Computed values

- HgFe12O13Cl12 in Pm: r2SCAN+U+rVV10 formation enthalpy -1.36 eV/atom